Simulation summary

formula  space group  case  functional  remark  ¹¹⁵In isotropic hyperfine constant [MHz]  anisotropic ¹¹⁵In hyperfine interaction constant b (A∥ = a + 2b) [MHz]
bixbyite indium oxide  -  $\mathrm{Be_{In}}$ defect, charge 0, spin 1/2, on the In site with 6 O at a mean 2.19 Å, about C1 symmetry, nucleus: In with 6 O at 2.09 to 2.21 Å, 2.18 Å from the atom with the most spin  r²SCAN on HSE06 geometries  a lower, rearranged state exists; the isotropic part lacks core polarization  -114  -3.53
InGaZnO4  P2/m  Li on Zn's site next to W on In's site, Ga and Zn ordered in rows, charge 0, spin 1, on the In site with 6 O at a mean 2.19 Å, about C1 symmetry, nucleus: In with 6 O at 2.14 to 2.23 Å, 3.33 Å from the atom with the most spin, mean of 2 alike  HSE06  sensitive to the k-mesh; the isotropic part lacks core polarization  228  2.55
β-gallium oxide  -  $\mathrm{In_{Ga}}$-$\mathrm{O_{i}}$ complex, charge -1, spin 1/2, on the Ga site with 6 O at a mean 2.00 Å, about C1 symmetry, nucleus: In with 7 O at 2.10 to 2.29 Å, part of the defect, 2.29 Å from the atom with the most spin  r²SCAN on HSE06 geometries  this charge is never the stable one; the isotropic part lacks core polarization  -149  -4.01
indium phosphide  -  $\mathrm{v_{P}}$-$\mathrm{H_{i}}$ complex, charge +1, spin 1/2, about Cs symmetry, nucleus: In with 4 P at 2.55 to 2.56 Å, 4.23 Å from the atom with the most spin, mean of 2 alike  PBEsol on HSE06 geometries  this charge is never the stable one; the isotropic part lacks core polarization  153  7.05
monoclinic hafnium oxide  -  $\mathrm{In_{Hf}}$-$\mathrm{Si_{Hf}}$ complex, charge 0, spin 1/2, about C1 symmetry, nucleus: In with 6 O at 2.09 to 2.32 Å, part of the defect, 2.95 Å from the atom with the most spin  DD-PBE0 on HSE06 geometries  a lower, rearranged state exists; the isotropic part lacks core polarization  -11.8  1.08